DFT-LDA gives polar orthorhombic (Pca21) Hf0.25Zr0.75O2 with Ga on 6.25% of the cation sites and compensating vacancies on 1.56% of the O sites (stress-free, one quasi-random Zr23Hf7Ga2O63 cell) (remark: not checked against measurements) a K$_{VRH}$ of 216 GPa and a shear modulus G (VRH) of 94 GPa. r2SCAN+rVV10 predicts that cation-codoped polar orthorhombic HfO$_{2}$ containing Ba (3.12% of cation sites) and Ta (6.25% of cation sites) (zero stress, one Hf$_{29}$Ta$_{2}$BaO$_{64}$ special quasirandom structure (SQS)) (remark: not checked against measurements) has a K$_{VRH}$ of 214 GPa and a shear modulus G (VRH) of 112 GPa. DFT-LDA predicts that cation-codoped polar orthorhombic HfO$_{2}$ containing Sc (3.12% of cation sites) and V (3.12% of cation sites) (zero stress, one Hf$_{30}$ScVO$_{64}$ special quasirandom structure (SQS)) (remark: not checked against measurements) has a K$_{VRH}$ of 181 GPa and a shear modulus G (VRH) of 107 GPa.